Within r2SCAN, rhombohedral yttrium cadmium niobium oxide (YCd2NbO6) [#146] is found to have a calculated density of 6.314 g/cc, a mean nearest-neighbor separation of 2.066 Å, an a-axis lattice constant of 5.603 Å, a lattice parameter c of 14.59 Å and an average of the 6 shortest interatomic distances from the Nb site of 2.010 Å.
CaFeCoP2 [I-4m2] was studied in HSE06, where its lowest zone-center optical phonon frequency (negative if imaginary) equals 219.2 1/cm.
orthorhombic Al3BP4 [#38] was studied in HSE06, where its calculated smallest direct gap equals 1.817 eV.
orthorhombic In5GaP4Sb2 [#21] was studied in HISS, where its calculated VBM–CBM gap equals 1.11 eV.
Within r2SCAN+D3(BJ), InGa2TeSe2 [P3m1] (+2.4% biaxial strain in the (0001) plane) is found to have an a-axis lattice constant of 4.049 Å, a lattice parameter c of 24.48 Å, a calculated density of 5.160 g/cc, a mean nearest-neighbor separation of 2.581 Å, a shortest bond length from Te to its first coordination sphere of 2.655 Å and a longest Te bond length in the first coordination shell of 2.659 Å.
monoclinic Rb2HfBr4I2 [#12] was studied in r2SCAN, where its bulk elastic modulus equals 10 GPa.
WMoNi2 [Pm] was studied in MACE-MPA-0 (machine-learned potential), where its volume per atom equals 13.2 Å3/atom.
rhombohedral magnesium scandium carbide (MgSc2C) [#166] was studied in r2SCAN (remark: without LO-TO splitting), where its maximum zone-center phonon frequency (no LO-TO splitting) equals 488 1/cm.